DFT results

Formula	System	Theory	Remark	Result
non-polar orthorhombic (Pbcn) Hf0.5Zr0.5O2 with Y on 6.25% of the cation sites and Ta on 6.25% of the cation sites	clamped to the polar phase's (001) plane at 0% biaxial strain, in its own lowest orientation, one quasi-random Hf14Zr14Y2Ta2O64 cell	r2SCAN+rVV10	-	effective coordination number of Y 5.9; mean bond length of Y 2.238 Å; effective coordination number of Hf 5.8; mean bond length of Hf 2.090 Å; effective coordination number of Zr 5.8; mean bond length of Zr 2.105 Å
(0001) surface of β-Si$_{3}$N$_{4}$ bearing 6.0 NH$_{2}$ and 6.0 NH per square nanometer	band of the antisymmetric Si-N stretch of NH2 bonded to two Si (one mode per cell) at the reacting site after the step N-MoCl4* + NH3 → N-MoCl3(NH2)* + HCl (earlier: MoCl5 binds at N-H and loses Cl as HCl; one surface proton had also moved), computational cell 1.5 nm² in area	rev-vdW-DF2	the product may have lower forms	mean length of the stretching bonds 1.829 Å
Cl-for-Cu substitution at the coincidence-site-lattice interface of θ-CuAl$_{2}$(001) (Al-terminated) and TaN(0001) (WC-type, Ta-terminated)	interfacial solute density of one atom per 1.08 nm², 3:15 surface cells in coincidence at 15°, TaN side strained by 0.1% and -3.7%	RPBE	not checked against measurements; an idealized interface, with no sites tried inside the TaN; the solute relaxes over 1 Å off that site	segregation energy from its most stable form, off the lattice sites beside an empty Cu site, in bulk CuAl2 (negative if bound) (most stable site) -1.59 eV
dimerized Si(100) (2×1) with a monolayer of F, one on each dimer atom	S atom (in F4S, which has no bond to the surface; bonded to 4 F) of reacted SF6 (split into F4S (with no bond to the surface) and 2 × F (on Si)), surface concentration Γ = 0.85 nm⁻²	HSE06 ΔSCF on r2SCAN+rVV10 geometries	not checked against measurements; other products may be lower; less sure, as electrons probably drifted into a level that the hole pulls down; a charge-transfer final state, so the main line may lie higher	core-level S 2p3/2 binding-energy shift (relative to S bonded to 6 F in gaseous SF6) -4.27 eV